Calculated properties

Calculations on Co1 Li2 O4 Sc1 [R3̄m, No. 166] with r2SCAN+rVV10 yield an energy of formation of -2.47 eV per atom.

Calculations on CsScI4 [I41/a] with r2SCAN+rVV10 yield an energy of formation of -1.47 eV per atom.

With r2SCAN, we obtain for Zr2AsN [P63/mmc] an energy of formation of -1.54 eV per atom.

With r2SCAN, we obtain for Sc1 Zr1 [Pm3̄m, No. 221] an energy of formation of 0.18 eV per atom.

With r2SCAN, we obtain for H2 Na1 Pd3 [I4/mmm, No. 139] an energy of formation of -0.16 eV per atom.

With r2SCAN, we obtain for Cu2 Pd3 Sr1 [P6/mmm, No. 191] an energy of formation of -0.39 eV per atom.

Calculations on K2Ge3O7 [P42/mnm] with r2SCAN+rVV10 yield an energy of formation of -1.94 eV per atom.

Calculations on SrCd(TeO3)2 [P1] with r2SCAN yield an energy of formation of -1.60 eV per atom.

As measured, Pb2V2O7 (P21/c) has a formation enthalpy of -509.9 kcal/mol (powder, 298.15 K, from the elements, solution calorimetry). Calculations on Pb2V2O7 [P21/c] with r2SCAN+rVV10 yield an energy of formation of -2.22 eV per atom.

With r2SCAN+rVV10, we obtain for Cs2AgAuS2 [C2/m] an energy of formation of -0.85 eV per atom.

With r2SCAN+rVV10, we obtain for O4 Se1 Te1 [P2₁, No. 4] an energy of formation of -0.92 eV per atom.

Calculations on Cd1 Li4 P2 [Pmm2, No. 25] with r2SCAN+rVV10 yield an energy of formation of -0.66 eV per atom.

With r2SCAN+rVV10, we obtain for F1 Li1 O5 V2 [Cm, No. 8] an energy of formation of -2.63 eV per atom.

In the lab, LuC2 (I4/mmm) shows a formation enthalpy of -117 kJ/mol (298 K). Calculations on CaC2-type LuC₂ with r2SCANh yield an energy of formation of -0.29 eV per atom.

In experiments on Ag1 S2 Sb1 (phase not stated), the formation enthalpy is -103 kJ/mol (298 K, EMF). Calculations on Ag1 S2 Sb1 [Cmc2₁, No. 36] with r2SCAN+rVV10 yield an energy of formation of -0.21 eV per atom.

With r2SCAN, we obtain for Cd16 K3 [P4/nnc, No. 126] an energy of formation of -0.12 eV per atom.